First-principles data

According to DFT-r2SCAN, Sn₆GeSi₅ (P3m1, #156) ((112̄0) plane strained biaxially by -1.5%) has a cell parameter a of 4.201 Å, a unit-cell edge length c of 20.81 Å, a crystal density of 4.772 g/cm3, an avg. NN distance rNN of 2.520 Å, a smallest first-neighbour distance of silicon of 2.356 Å and a longest Si bond length in the first coordination shell of 2.591 Å. According to PET-OMat-S (machine-learned potential), Ru4AgPt3Al8 (I4/mmm) has an elastic stiffness c44 of 103.5 GPa, a νH of 0.284, a vL (polycrystal) of 5.576 km s⁻¹, an isotropic aggregate VS of 3.064 km s⁻¹ and a Debye temperature from elastic constants of 420.9 K. At the GAM level, In₂B₂PAs₃ (Cm, #8) ((010) plane strained biaxially by +0.75%) shows a V/N of 20.5 Å³/atom. According to DFT (LDA), Ca3YTe4 (Cmmm) has a mean density of states in a window of roughly ±0.2 eV centred on EF of 0.289 states/eV per atom.